Calculated properties

rev-vdW-DF2 run on Hf(NMe2)4 adsorbed on bare Pd(111), coverage 0.95 per nm², intact (remark: the same calculation in r2SCAN+rVV10 missed its lab check) finished: adsorption energy (negative if bound) = -3.02 eV
r2SCAN-D4//PBE0-D3(BJ) run on gaseous Ge(nacnac)2, nacnac: N,N'-dimethyl-2,4-pentanediiminato (remark: a ground state's spin is unsure) finished: relative energy of the triplet state (singlet = 0) = 4.2 kJ mol⁻¹
LDA run on w-Al0.75Sc0.25N:La with La at 8.33% of cation sites, (0001) film at -2% biaxial strain, one quasi-random Al32Sc12La4N48 cell, single domain (remark: not checked against measurements) finished: e33 = 2.15 C/m², e31 = -0.74 C/m², e15 = -0.63 C/m², e31,eff of a substrate-clamped thin film = -1.81 C/m²
r2SCAN+rVV10 run on F-terminated Si(100)-(2×1) (one F per dimer atom), etch step (*Si)2SiF2 + HCl(g) → (*Si)SiClF2 + *SiH (HCl breaking the Si-Si back bond; once the site has reacted with 1 F2), 1.18 nm² cell finished: Si-Cl distance at the transition state (a bond that the reaction forms) = 2.34 Å, Si-H distance at the transition state (a bond that the reaction forms) = 1.81 Å, chlorine–hydrogen separation in the transition state for the bond that breaks = 1.54 angstrom, scissile Si–Si bond length in the transition-state geometry = 2.76 angstrom, ν_imag(TS) (lower bound) = 705 cm-1
r2SCAN run on amorphous oxide with a metal composition of In:Ga:Zn = 10:1:1, In atom (bonded to 5 O; 3.69 Å from the defect) at an O vacancy (charge +2; the missing O was bonded to 3 In; nearest metals In at 1.9 Å, In at 2.2 Å, In at 2.6 Å, In at 3.5 Å and In at 3.7 Å) (remark: such values missed their lab check, which had only other elements; a learned potential made the glass; the structure isn't a minimum in HSE06; includes a lasting rearrangement of the glass) finished: ¹¹⁵In quadrupolar coupling constant C_Q = -218 MHz, η (EFG) = 0.46
r2SCAN run on amorphous oxide with a metal composition of In:Ga:Zn = 4:2:3, O atom (bonded to 1 Ga and 2 Zn; to 1 In, 1 Ga and 2 Zn without the defect; 3.68 Å from the defect) at interstitial H (charge +1; as a hydroxyl; nearest metals Zn at 2.3 Å, Zn at 2.4 Å, Zn at 2.8 Å, In at 2.9 Å and Zn at 2.9 Å) (remark: such values missed their lab check; a learned potential made the glass) finished: ¹⁷O quadrupole coupling C_Q (eQV_zz/h) = 4.63 MHz, η (EFG) = 0.65
B2GP-PLYP-D3(BJ)//ωB97X-D3(BJ) run on gas-phase electron-impact dissociative ionization MoCl2(CO)2 + e⁻ → CO⁺ + MoCl2(CO) + 2e⁻ (remark: not checked against measurements; a ground state's spin is unsure) finished: thermochemical threshold at 0 K = 15.98 eV
harmonic transition-state theory on optB88-vdW//rev-vdW-DF2 run on the reaction N2H4* → 2 NH2* on Ru(0001) precovered with 1.3 (EtCp) per nm², 1.59 nm² cell (remark: the same calculation in rev-vdW-DF2 missed its lab check on clean surfaces' barriers; any barrier to entering the layer is left out) finished: base-10 logarithm of the reaction probability per incident gas molecule at 300 °C, if not blocked by the layer = 0.0
rev-vdW-DF2 run on Cr substitutional at the Pt site of freestanding single-layer 1T-PtSe2 (remark: such values missed their lab check) finished: ε(−/0) − Ev = 0.65 eV, Ec − ε(−/0) = 0.65 eV, (0/-1) transition level referenced to vacuum = -5.21 eV
HISS run on H at an interstitial site in a-InGaZnO4, 168-atom sample no. 6 (remark: a learned potential made the glass; not checked against measurements) finished: depth of the (+1/-1) level below the conduction band edge with each charge state at its most stable site and only the hydride counted at -1 = -0.61 eV, defect level +1/-1 below EC (positive = below the CBM), with each charge state at its minimum-energy site = -0.43 eV
detailed balance with unit sticking on optB88-vdW//rev-vdW-DF2 run on c-CH(SiCl3)CHCHCHCH on NiSi(111) with mixed Ni/Si termination (remark: the same calculation in rev-vdW-DF2 missed its lab check on binding energies) finished: log10 k_des(200 °C) in s⁻¹ = -0.1, log10 k_des(300 °C) in s⁻¹ = 3.3, log10 k_des(400 °C) in s⁻¹ = 5.7
r2SCAN+rVV10 run on isolated Na atom on defective free-standing ML 1H-MoS2 (one V_S, upper S sublayer), where it lands from below (remark: this method missed its lab check) finished: height relative to the layer mid-plane (negative below) = -3.57 angstrom
harmonic transition-state theory on r2SCAN+rVV10//rev-vdW-DF2 run on Cl atom transfer from adsorbed Al(CH3)2ClI to the Al-terminated Al3Ti(110) surface, leaving Al(CH3)2I* (remark: the same calculation in rev-vdW-DF2 missed its lab check on barriers; an adsorbate has partly split; a lower path, on which other bonds change too, may exist) finished: log10 of the site-normalized backward rate constant in s⁻¹ at unit coverages, 300 °C = 5.8
r2SCAN + spin-orbit coupling run on orthorhombic BaCu2P4 (space group Fddd), r2SCAN structure, axes a < b < c finished: ρ₀λ product along a (constant mean free path approximation) = 106 ×10⁻¹⁶ Ω m², b-axis ρ₀λ figure of merit in the constant-mean-free-path approximation = 90.3 ×10⁻¹⁶ Ω m², (ρ₀λ)_c, constant mean free path = 98.2 ×10⁻¹⁶ Ω m², resistivity-mean free path product ρλ in the constant-λ approximation (from the orientationally averaged conductivity) = 97.6 ×10⁻¹⁶ Ω m²
PBE0-D3(BJ) run on gas-phase reaction Al(CH3O)(CH3)2 → AlH(CH3)2 + HCHO (remark: the same calculation in ωB97M-V missed its lab check) finished: reaction enthalpy at 298 K = 231.9 kJ mol⁻¹, ΔrS at 298 K, 1 bar = 145 J/(mol K)
ωB97M-V//r2SCAN+rVV10 run on amorphous Al2O3 with 7.2 OH per nm², W(CO)6 adsorbed on a full inhibitor layer of aniline (bound by aniline + OH* → C6H6N* + H2O; 4.5 per nm²), 1.11 nm² cell (remark: not checked against measurements; one patch of a glass that a learned potential made; the slab has a lower form) finished: energy change on adsorption of the intact molecule (negative if bound) = -0.40 eV
transition-state theory on r2SCAN+rVV10 run on a-Si3N4 with an areal density of 4.3 per nm² for NH2 and 4.3 per nm² for NH, (2,4-dimethylpentadienyl)(ethylcyclopentadienyl)ruthenium adsorbed on a full inhibitor layer of acetylacetone (enol) (bound by Hacac + NH2* → C5H7O2* + NH3; 3.4 per nm²), 1.16 nm² cell, gas at 10 Pa (remark: not checked against measurements; one patch of a glass that a learned potential made; the slab has a lower form; with estimated vibrations) finished: log10 of the fractional coverage of physisorbed or chemisorbed intact molecules in equilibrium with the gas at 250 °C, not counting reactions = -8.7
RPBE run on Mo at the Σ5 (210)[001] symmetric tilt grain boundary of Ir (fcc), 1.21 solute atoms per nm² (remark: the same calculation in r2SCAN missed its lab check) finished: E_seg at the most stable site (reference: most stable site in bulk Ir, negative = bound) = -0.08 eV
PBEsol ΔSCF on r2SCAN+rVV10 geometries run on amorphous SiO2 surface at a coverage of 4.1 OH per nm², Si atom (in ClHSi; bonded to H and Cl, and to 2 O of the surface) of the adsorbed product of the step O-H* + O-SiHCl2* → (O)2SiHCl* + HCl (earlier: SiHCl3 binds at O-H and loses Cl as HCl), coverage 0.69 per nm² (remark: its lab check passed, but had no case like this; one small patch, and a learned potential made the glass; the surface is metastable, as it has a lower form; the product may have lower forms) finished: Si 2p3/2 binding energy (referenced to the vacuum level of the adsorbate-free surface, calibrated to one measured line) = 108.52 eV, ΔBE(Si 2p3/2) vs. the substrate peak = -0.06 eV
HSE06 run on cubic C (space group Fd-3m), chlorine substitutional, charge -2, spin 1/2, about Cs symmetry, nucleus: C with 4 C at 1.54 to 1.56 Å, 2.55 Å from the atom with the most spin, mean of 2 alike finished: ¹³C hyperfine tensor eigenvalue with the smallest absolute value = 10.7 MHz, intermediate-magnitude principal value of the ¹³C hyperfine tensor = 11.4 MHz, A(¹³C) principal value (largest in magnitude) = 14.2 MHz, core contribution to A_iso(¹³C) = -0.69 MHz
PBEsol on HSE06 geometries run on 4H-CSi, hydrogen at an interstitial site adjacent to substitutional chlorine on the carbon site, 4H polytype, charge -1, spin 1/2, on the hexagonal site of C, about C1 symmetry, nucleus: Cl with 3 Si at 2.15 to 2.47 Å, part of the defect, 2.47 Å from the atom with the most spin finished: ³⁵Cl nuclear quadrupole coupling constant e²qQ/h = -17.7 MHz, site spin magnetisation (Voronoi-cell integration) = 0.019 electrons
transition-state theory on r2SCAN+rVV10 run on hydroxyl-terminated hexagonal La2O3(0001) with a surface OH density of 10.0 nm⁻², reaction O-Hf(NEtMe)3* + H2O → O-Hf(NEtMe)2(OH)* + HNEtMe (co-reactant's ligand exchange; following O-H* + Hf(NEtMe)4 → O-Hf(NEtMe)3* + HNEtMe; the grafted Hf is bonded to one O and one OH of the surface), 1.20 nm² cell (remark: this method missed its lab check on barriers; the barrier may be largely the molecule's release from another site) finished: base-10 logarithm of the rate constant (s⁻¹) at 100 °C, with the adsorbed state as the initial state = 10.1, base-10 logarithm of the rate constant (s⁻¹) at 200 °C, with the adsorbed state as the initial state = 10.6, base-10 logarithm of the rate constant (s⁻¹) at 300 °C, with the adsorbed state as the initial state = 11.0, base-10 logarithm of the rate constant (s⁻¹) at 400 °C, with the adsorbed state as the initial state = 11.3
PBEsol ΔSCF on r2SCAN+rVV10 geometries run on hydroxylated wurtzite ZnO(0001) surface with 5.6 OH per nm² in bridge sites, surface Zn atom (bonded to 4 O, and to Cl of the adsorbate; 1.0 Å below the adsorbate-free surface's top heavy atom) beside the adsorbed product of the step O-H* + MoO2Cl2 → O-MoO2Cl* + HCl, coverage 0.92 per nm² (remark: its lab check passed, but had no case like this; the slab has an unscreened polarization field; the slab's own field lowers the top's lines by roughly 0.2 eV against the substrate's; the product may have lower forms) finished: ΔBE(Zn 2p3/2) vs. the substrate peak = 0.28 eV
r2SCAN-D4//ωB97X-D3(BJ) run on gas-phase dissociative ionization e⁻ + PH(NHMe)2 → P(NHMe)2⁺ + H + 2 e⁻ (remark: not checked against measurements) finished: thermochemical threshold at 0 K = 8.74 eV
r2SCAN run on tetragonal O2Zr, substitutional sodium on the zirconium site (remark: this charge state isn't settled) finished: Na–O nearest-neighbour bond length for charge +3 = 2.17 angstrom, displacement of Na from the lattice site in charge state +3 = 0.36 angstrom, Na–O nearest-neighbour bond length for charge -1 = 2.23 angstrom, displacement of Na from the lattice site in charge state -1 = 0.08 angstrom
CCSD(T)//ωB97X-D3(BJ) run on electron-attachment-induced cleavage of vapor-phase ZrOI2 into neutral ZrOI and the atomic iodine anion (remark: not checked against measurements) finished: thermochemical threshold at 0 K = 0.70 eV
r2SCAN run on N vacancy with added F near the interface of pseudomorphic Al0.25Ga0.75N on GaN(0001), 1.6 Å into the GaN from interface 1, the Ga face, (0001), of GaN against Al0.25Ga0.75N (remark: one site in one model; shallow levels aren't counted) finished: equilibrium trap charge state with the Fermi level at Ev of GaN = 2 e, q (EF at GaN CBM) = 0.00 e
LDA run on perovskite SrHfO3 with 1 Nb for Hf and 1 N for O in 8 formula units, lowest arrangement found, stress-free, space group P1, pseudocubic axes a ≤ b ≤ c (remark: the same calculation in PBEsol on the r2SCAN+rVV10 structure missed its lab check) finished: electronic dielectric constant along a = 4.63, optical dielectric constant along the b axis = 4.66, clamped-ion dielectric constant in the c direction = 4.82
rev-vdW-DF2 run on the reaction COOH* → CO* + OH* on Ru/Si-terminated CsCl-type RuSi(110) (remark: not checked against measurements) finished: ΔrE for separately adsorbed species = -0.90 eV
HSE06 + Boltzmann transport with a constant mean free path run on hexagonal CuHf5Pb3 (space group P6_3/mcm), r2SCAN structure (remark: the same calculation in r2SCAN missed its lab check; may not be converged; so anisotropic that a polycrystal's value can lie far from the mean) finished: apparent carrier concentration from the magnitude of the mean Hall coefficient at 295 K = 27.5 ×10²² cm⁻³, 295 K Hall mobility per nm of MFP = 0.117 cm²/Vs
ωB97M-V/SMD//B3LYP-D4 run on second transition state in the aqueous cleavage of the Sn-N bond of Sn(OH)3-NHSn(OH)3 (a cluster model of the oxidised surface of a nitride of Sn) by HF, 3 further explicit waters, etchant at 1 mol/L, a path on which the metal first binds the new group; at this point: Sn-N breaks finished: Wiberg bond index of the Sn–N bond to the leaving group = 0.07, central Sn atomic charge (IAO) = 2.01 e, IAO atomic charge on the departing N atom = -0.99 e
optB88-vdW//rev-vdW-DF2 run on F atom transfer from adsorbed SiHF to the Si-terminated NbSi2(10-12) surface, leaving SiH* (remark: not checked against measurements; the surface itself rearranges) finished: ΔrE for separately adsorbed species = -0.02 eV